Calculated properties

Calculations on N at an interstitial site (N_i) in InGaZnO4 (P2/m) (Ga and Zn ordered in rows, charge +1, spin 1, about Cs symmetry, nucleus: O with 1 N at 1.24 Å, 1 Ga at 2.11 Å and 1 In at 2.31 Å, 1.24 Å from the atom with the most spin) with r2SCAN on HSE06 geometries (remark: this charge is never the stable one; in a test radical the isotropic part was over 25% off the all-electron value) yield a ¹⁷O hyperfine coupling (Axx + Ayy + Azz)/3 of -36.1 MHz and an anisotropic ¹⁷O hyperfine coupling constant b (A∥ = a + 2b) of 24.9 MHz.